Q: What does r²SCAN+rVV10 give for monoclinic RbK(OH)Br in No. 11?
A: The electrons per atom (filled shells, H 1s) is 0.3, the band centre from the valence band top (filled shells, H 1s) is -3.85 eV, the electrons per atom (filled shells, Br 4p) is 5.8 and the band centre from the valence band top (filled shells, Br 4p) is -1.30 eV.

Task: estimate the r²SCAN+U result for orthorhombic Ce₃O₄Br in No. 63.
Answer: electrons per atom (filled shells, Ce 5d) 1.2, band centre from the valence band top (filled shells, Ce 5d) -4.72 eV, electrons per atom (filled shells, Ce 4f) 1.2, band centre from the valence band top (filled shells, Ce 4f) -0.49 eV, electrons per atom (filled shells, O 2p) 4.7 and band centre from the valence band top (filled shells, O 2p) -4.17 eV

Task: estimate the r²SCAN+rVV10 result for tetragonal CsCdBi in No. 129.
Answer: electrons per atom (filled shells, Bi 6p) 4.5 and band centre from the Fermi level (filled shells, Bi 6p) -1.78 eV

Q: What does r²SCAN give for hexagonal CaBi₄Si₃O₁₃ in No. 173?
A: The electrons per atom (filled shells, Bi 6s) is 1.8, the band centre from the valence band top (filled shells, Bi 6s) is -8.00 eV, the electrons per atom (filled shells, Bi 6p) is 1.3, the band centre from the valence band top (filled shells, Bi 6p) is -3.80 eV, the electrons per atom (filled shells, Si 3p) is 0.9 and the band centre from the valence band top (filled shells, Si 3p) is -4.34 eV.

Q: What does r²SCAN+rVV10 give for orthorhombic Y₄Sb₃Te in No. 47?
A: The electrons per atom (filled shells, Te 5s) is 1.6, the band centre from the Fermi level (filled shells, Te 5s) is -12.64 eV, the electrons per atom (filled shells, Te 5p) is 4.6 and the band centre from the Fermi level (filled shells, Te 5p) is -4.32 eV.

Q: What does r²SCAN give for tetragonal SrCaGa in No. 107?
A: The electrons per atom (filled shells, Ga 4s) is 1.7, the band centre from the Fermi level (filled shells, Ga 4s) is -5.75 eV, the electrons per atom (filled shells, Ga 4p) is 3.0 and the band centre from the Fermi level (filled shells, Ga 4p) is -1.25 eV.

Task: estimate the r²SCAN result for tetragonal La₅Au₂In in No. 140.
Answer: electrons per atom (filled shells, In 5s) 1.2, band centre from the Fermi level (filled shells, In 5s) -5.23 eV, electrons per atom (filled shells, In 5p) 2.3 and band centre from the Fermi level (filled shells, In 5p) -1.17 eV

Task: estimate the r²SCAN result for MgNiPd4Ga2 in P4/mmm.
Answer: electrons per atom (filled shells, Ga 4p) 2.4 and band centre from the Fermi level (filled shells, Ga 4p) -3.83 eV

Task: estimate the r²SCAN+rVV10 result for tetragonal RbGa(NH₂)₄ in No. 85.
Answer: electrons per atom (filled shells, N 2p) 4.4, band centre from the valence band top (filled shells, N 2p) -2.93 eV, electrons per atom (filled shells, H 1s) 0.4 and band centre from the valence band top (filled shells, H 1s) -5.57 eV

Q: What does r²SCAN give for rhombohedral Na₄ScU₃N₈ in No. 166?
A: The electrons per atom (filled shells, N 2p) is 3.9 and the band centre from the valence band top (filled shells, N 2p) is -2.97 eV.

Task: estimate the r²SCAN+rVV10 result for triclinic C₁₂H₁₂N₂O₃ in No. 2.
Answer: electrons per atom (filled shells, C 2p) 2.8, band centre from the valence band top (filled shells, C 2p) -5.15 eV, electrons per atom (filled shells, H 1s) 0.7, band centre from the valence band top (filled shells, H 1s) -5.76 eV, electrons per atom (filled shells, O 2p) 4.5 and band centre from the valence band top (filled shells, O 2p) -3.89 eV

Q: What does r²SCAN+U give for TlFeF6 in P-31c?
A: The electrons per atom (filled shells, Tl 6s) is 0.6, the band centre from the valence band top (filled shells, Tl 6s) is -5.27 eV, the electrons per atom (filled shells, Tl 6p) is 0.5, the band centre from the valence band top (filled shells, Tl 6p) is -3.06 eV, the electrons per atom (filled shells, Fe 3d) is 5.5 and the band centre from the valence band top (filled shells, Fe 3d) is -5.11 eV.

Q: What does r²SCAN+rVV10 give for triclinic C₁₅H₁₅Cl₂N₅OPd in No. 2?
A: The electrons per atom (filled shells, Pd 4d) is 8.7, the band centre from the valence band top (filled shells, Pd 4d) is -1.58 eV, the electrons per atom (filled shells, C 2p) is 2.7, the band centre from the valence band top (filled shells, C 2p) is -5.04 eV, the electrons per atom (filled shells, O 2p) is 4.6 and the band centre from the valence band top (filled shells, O 2p) is -3.21 eV.

Task: estimate the r²SCAN+rVV10 result for trigonal Mn₂IrTe₆ in No. 162.
Answer: electrons per atom (filled shells, Te 5p) 4.3 and band centre from the Fermi level (filled shells, Te 5p) -3.17 eV

Task: estimate the r²SCAN+U result for Sr5FeTi4O15 in C2/m.
Answer: electrons per atom (filled shells, Fe 3d) 5.6, band centre from the valence band top (filled shells, Fe 3d) -5.67 eV, electrons per atom (filled shells, Ti 3d) 1.9, band centre from the valence band top (filled shells, Ti 3d) -3.41 eV, electrons per atom (filled shells, O 2p) 5.1 and band centre from the valence band top (filled shells, O 2p) -2.35 eV

Task: estimate the r²SCAN result for tetragonal ordered YMg₀.₅Zn₁.₅Ga₂ in No. 115.
Answer: electrons per atom (filled shells, Y 4d) 2.2, band centre from the Fermi level (filled shells, Y 4d) -2.26 eV, electrons per atom (filled shells, Zn 3d) 9.9, band centre from the Fermi level (filled shells, Zn 3d) -7.72 eV, electrons per atom (filled shells, Ga 4s) 1.3 and band centre from the Fermi level (filled shells, Ga 4s) -6.70 eV

Q: What does r²SCAN give for Y5Au2Sb in I4/mcm?
A: The electrons per atom (filled shells, Sb 5p) is 3.9 and the band centre from the Fermi level (filled shells, Sb 5p) is -3.02 eV.

Q: What does r²SCAN give for rhombohedral LaFe₁₂B₆ in No. 166?
A: The electrons per atom (filled shells, La 5d) is 2.3, the band centre from the Fermi level (filled shells, La 5d) is -2.95 eV, the electrons per atom (filled shells, La 4f) is 0.2, the band centre from the Fermi level (filled shells, La 4f) is -2.29 eV, the electrons per atom (filled shells, Fe 3d) is 6.7 and the band centre from the Fermi level (filled shells, Fe 3d) is -2.87 eV.

Q: What does r²SCAN give for tetragonal Sc₂RuAl₄Ge₂ in No. 139?
A: The electrons per atom (filled shells, Ge 4s) is 1.4, the band centre from the Fermi level (filled shells, Ge 4s) is -8.74 eV, the electrons per atom (filled shells, Ge 4p) is 3.2 and the band centre from the Fermi level (filled shells, Ge 4p) is -2.96 eV.

Task: estimate the r²SCAN result for cubic TlBH₄ in No. 216.
Answer: electrons per atom (filled shells, Tl 6s) 2.0, band centre from the valence band top (filled shells, Tl 6s) -2.39 eV, electrons per atom (filled shells, Tl 6p) 0.4, band centre from the valence band top (filled shells, Tl 6p) -3.25 eV, electrons per atom (filled shells, B 2p) 2.8 and band centre from the valence band top (filled shells, B 2p) -1.66 eV

Task: estimate the r²SCAN result for ZrTiAuN in Cmcm.
Answer: electrons per atom (filled shells, N 2p) 4.1 and band centre from the Fermi level (filled shells, N 2p) -5.32 eV

Task: estimate the r²SCAN result for orthorhombic Ni₆PdPt₅ in No. 71.
Answer: electrons per atom (filled shells, Ni 3d) 8.7, band centre from the Fermi level (filled shells, Ni 3d) -2.02 eV, electrons per atom (filled shells, Pd 4d) 9.3, band centre from the Fermi level (filled shells, Pd 4d) -3.37 eV, electrons per atom (filled shells, Pt 5d) 9.0 and band centre from the Fermi level (filled shells, Pt 5d) -3.71 eV

Task: estimate the r²SCAN result for MgZrIn6 in P4/mmm.
Answer: electrons per atom (filled shells, Zr 4d) 3.2, band centre from the Fermi level (filled shells, Zr 4d) -1.76 eV, electrons per atom (filled shells, In 5s) 1.2, band centre from the Fermi level (filled shells, In 5s) -5.39 eV, electrons per atom (filled shells, In 5p) 2.1 and band centre from the Fermi level (filled shells, In 5p) -3.49 eV

Task: estimate the r²SCAN+U result for trigonal Cu₂FeIrO₄ in No. 164.
Answer: electrons per atom (filled shells, O 2p) 5.1 and band centre from the valence band top (filled shells, O 2p) -5.51 eV